First-principles data

the gas-phase dissociative electron attachment e⁻ + BCl2(dmp) → BCl(dmp) + Cl⁻, dmp: 3-dimethylaminopropyl by CCSD(T)//ωB97X-D3(BJ) (remark: not checked against measurements) -> reaction threshold energy from thermochemistry at 0 K 1.55 eV
the gas-phase dissociative electron attachment e⁻ + PMe2(OiPr) → PMe2 + OiPr⁻ by CCSD(T)//ωB97X-D3(BJ) (remark: not checked against measurements) -> reaction threshold energy from thermochemistry at 0 K 1.92 eV
gas-phase dissociative electron attachment e⁻ + MgCp(CF3) → Mg(CF3) + Cp⁻ by B2GP-PLYP-D3(BJ)//ωB97X-D3(BJ) (remark: not checked against measurements) -> reaction threshold energy from thermochemistry at 0 K 1.80 eV
the gas-phase dissociative electron attachment e⁻ + La(NH2)(NEtMe)2 → La(NH2)(NEtMe)⁻ + NEtMe by PBE0-D3(BJ)//ωB97X-D3(BJ) (remark: not checked against measurements) -> reaction threshold energy from thermochemistry at 0 K 2.76 eV
the gas-phase dissociative ionization e⁻ + SiBr(OMe)3 → Si(OMe)3 + Br⁺ + 2 e⁻ by CCSD(T)//ωB97X-D3(BJ) (remark: not checked against measurements) -> reaction threshold energy from thermochemistry at 0 K 16.10 eV
gas-phase dissociative ionization e⁻ + TeH(NHtBu) → Te(NHtBu) + H⁺ + 2 e⁻ by B2GP-PLYP-D3(BJ)//ωB97X-D3(BJ) (remark: not checked against measurements) -> reaction threshold energy from thermochemistry at 0 K 16.01 eV
gas-phase dissociative ionization e⁻ + SiEt(NMe2) → SiEt + NMe2⁺ (rearranged) + 2 e⁻ by ωB97M-V//ωB97X-D3(BJ) (remark: not checked against measurements) -> reaction threshold energy from thermochemistry at 0 K 9.79 eV
gas-phase dissociative ionization e⁻ + Cr(C2Me2)(CO)4 → Cr(C2Me2)(CO)3 + CO⁺ + 2 e⁻, C2Me2: 2-butyne by r2SCAN-D4//ωB97X-D3(BJ) (remark: not checked against measurements; a ground state's spin is unsure) -> reaction threshold energy from thermochemistry at 0 K 15.82 eV
gas-phase dissociative ionization e⁻ + HfF(NMe2)3 → HfF(NMe2)2 + NMe2⁺ (rearranged) + 2 e⁻ by r2SCAN-D4//ωB97X-D3(BJ) (remark: not checked against measurements) -> reaction threshold energy from thermochemistry at 0 K 9.82 eV
electron-impact ionization of gaseous NbCl5(thf) releasing the atomic ion Cl⁺ and leaving neutral NbCl4(thf), with 2 outgoing electrons, thf: tetrahydrofuran by r2SCAN-D4//ωB97X-D3(BJ) (remark: not checked against measurements) -> reaction threshold energy from thermochemistry at 0 K 16.16 eV
gas-phase dissociative ionization e⁻ + Pt(CO)3(SMe2) → Pt(CO)3 + Me2S⁺ + 2 e⁻ by PBE0-D3(BJ)//ωB97X-D3(BJ) (remark: not checked against measurements) -> reaction threshold energy from thermochemistry at 0 K 8.99 eV
the gas-phase dissociative ionization e⁻ + SbCl2(NEtMe) → SbCl(NEtMe) + Cl⁺ + 2 e⁻ by r2SCAN-D4//ωB97X-D3(BJ) (remark: not checked against measurements) -> reaction threshold energy from thermochemistry at 0 K 16.54 eV